Simulation summary

Q: What does r2SCAN give for the (110) In2GeSTe2 surface (I4mm) (t_film = 11.8 Å) (remark: doubtful)?
A: The electronic density of states near the Fermi level (within about 0.2 eV) is 0.282 states/eV per atom.

Q: What does r2SCAN give for a neutral Al-on-Nb antisite in TaNbCu3Al3 (P4mm) (32-atom cell, from the pure elements)?
A: The E_form is -0.50 eV.

Q: What does rVV10 give for CaS2C2O6F6 (R-3)?
A: The calculated lowest direct bandgap is 6.428 eV.

Task: estimate the PBEsol result for a neutral Nd vacancy in NdIrSi3 (I4mm) (25 atoms per supercell).
Answer: electronic density of states near the Fermi level (within about 0.4 eV) 1.161 states/eV per atom, spin polarization around the Fermi energy 69.98 %, net μ_spin per cell 12.87 Bohr magnetons and largest atomic spin magnetic moment 3.136 Bohr magnetons

Task: estimate the optB88-vdW result for the (010) surface of Sr2Ag2ZrS5 (C2/m) (5.8 Å film).
Answer: IP 4.82 eV

Task: estimate the PET-OMat-S (machine-learned potential) result for the (10-10) surface of MgS (P63mc) (10.4 Å film).
Answer: surface energy γ 0.84 J m⁻²

Task: estimate the SOGGA result for the (11-20) NiCu3 surface (R-3m) (t_film = 6.2 Å) (remark: doubtful: it includes the strain energy of another functional's geometry).
Answer: surface energy γ 2.28 J m⁻²

Q: What does PBEsol+SOC give for Fe3Al (Immm)?
A: The net magnetization is 1.44 μB/atom.
When Fe3Al (Fm-3m) is measured, the saturation moment per atom is 1.3 μB.

Q: What does rVV10 give for a sheet of SbSeO (C2) (3 layers)?
A: The calculated lowest direct bandgap is 1.182 eV.

Q: What does HSE06 give for a neutral N-on-C antisite defect in Cs2LiCoC6N6 (Fm-3m) (32 atoms per supercell)?
A: The calculated maximum gap around the Fermi energy is 3.122 eV, the calculated energy gap between occupied and unoccupied states is 3.122 eV, the net μ_spin per cell is 1 Bohr magnetons and the largest atomic spin magnetic moment is 0.758 Bohr magnetons.

Task: estimate the rMS-RPBEl result for FrZnAs (P63/mmc).
Answer: calculated maximum gap around the Fermi energy 0.273 eV and calculated energy gap between occupied and unoccupied states 0.273 eV

Q: What does rev-vdW-DF2 give for TaNb4Ge3 (I4/mcm)?
A: The calculated electronic band gap is 0.00 eV.

Task: estimate the r2SCAN result for the (110) AcSCl surface (F-43m) (t_film = 7.4 Å).
Answer: IP 4.91 eV

Task: estimate the PET-OMat-S (machine-learned potential) result for the (100) Nb8Mn surface (I4/mmm) (t_film = 14.5 Å).
Answer: surface energy γ 2.20 J m⁻²

Q: What does PBEsol give for Zn3Ga2Ge3N8 (P-4)?
A: The calculated maximum gap around the Fermi energy is 1.345 eV and the calculated energy gap between occupied and unoccupied states is 1.345 eV.

Task: estimate the MACE-MPA-0 (machine-learned potential) result for Hf3Zr3GaBi2 (P-62m).
Answer: heat of formation -0.36 eV atom⁻¹

Q: What does r2SCAN give for Pb substituting for Tl (site 2 of 2) in AuTlSb (Pna21) (1 in 8)?
A: The substitution energy is 0.28 eV.

Task: estimate the HSEsol+SOC result for a (001) film of HfNb6Mo2 (about 9 Å thick (on the ordered crystal's own axes), with Ta for the outermost Nb).
Answer: E_vac − EF 3.81 eV

Q: What does r2SCAN give for Co2NiPtCu6 (Pm)?
A: The net magnetization is 0.35 μB/atom.

Q: What does r2SCAN give for Ba4N4ClF (C2)?
A: The cell volume per atom is 22.2 Å^3/atom.

Task: estimate the HSE06 result for BaLaAsSe (R3m).
Answer: elastic stiffness constant C44 37.12 GPa, Poisson's ratio from the Hill-averaged bulk and shear moduli 0.246, longitudinal wave velocity of the polycrystalline aggregate 4.115 km/s, transverse wave speed cT in a polycrystalline solid 2.389 km/s and Debye temperature from elastic constants 246.3 K

Task: estimate the r2SCAN result for Ta4VSi (Amm2).
Answer: electronic density of states near the Fermi level (within about 0.4 eV) 0.831 states/eV per atom and excess enthalpy over a mechanical mixture of Cmmm V5Si and Cmmm Ta5Si 20.81 meV atom⁻¹

Task: estimate the PBEsol result for Au replacing Ag (site 3 of 7) in Ag7Al3 (Pm) (1 of 28 replaced).
Answer: substitution energy -0.29 eV

Task: estimate the HSE06 result for the (110) surface of CoNiZnGe (F-43m) (8.1 Å film) (remark: doubtful: it includes the strain energy of another functional's geometry).
Answer: surface energy γ 1.18 J m⁻²

Q: What does HISS give for a (101)-oriented slab of NiCuIn4 (~7 Å slab cut parallel to {111} of the cubic parent structure, with Sn occupying the outermost In sites)?
A: The E_vac − EF is 4.46 eV.

Q: What does HSE06 give for the (100) surface of MoNi8 (I4/mmm) (14.9 Å film) (remark: doubtful: the cells may be in different spin or electronic states, so their differences needn't come from the stated change)?
A: The electronic density of states near the Fermi level (within about 0.2 eV) is 0.644 states/eV per atom.

Task: estimate the LDA result for the (100) RuZn3 surface (I4/mmm) (t_film = 5.6 Å).
Answer: electronic density of states near the Fermi level (within about 0.2 eV) 0.844 states/eV per atom

Task: estimate the PBEsol result for PtSbAs (P213) (remark: without LO-TO splitting).
Answer: ω_max(Γ) 239 cm^-1

Q: What does r2SCAN give for Co6Ni5 (P-1)?
A: The cell volume per atom is 10.6 Å^3/atom.

Task: estimate the LDA result for a neutral Ir interstitial in Ca3Ir2Ga (R-3c) (24 atoms per supercell).
Answer: electronic density of states near the Fermi level (within about 0.4 eV) 0.496 states/eV per atom

Q: What does r2SCAN give for the (110) surface of HfTiNbSn (P4mm) (9.9 Å film)?
A: The surface energy γ is 1.63 J m⁻².

Task: estimate the PET-OMAD-S (machine-learned potential) result for a neutral S vacancy (site 4 of 4) in Pt2S2SeTe (P3m1) (36-atom cell, chemical potentials of the pure elements) (remark: doubtful: it includes the strain energy of another functional's geometry).
Answer: E_form 1.49 eV